First-principles data

Crystal	System	Functional	Remark	Intensity-weighted average harmonic wavenumber [cm-1]	Harmonic frequency ω of the deuterated analog (D for H) [cm-1]
SiO2(101) (α-cristobalite, 4.9 single silanols/nm²)	band of the Si-O stretch of OH bonded to Si (mixed with the bend of OH bonded to Si; motion of the slab's own bonds; 5 modes per cell) at the reacting site before the step O-SiMe3* + AlMe3 → O-AlMe2* + SiMe4 (earlier: SiMe3(NMe2) binds at O-H and loses NMe2 as HNMe2), cell area 1.6 nm²	r²SCAN+rVV10	such values missed their lab check in r2SCAN+rVV10	920	902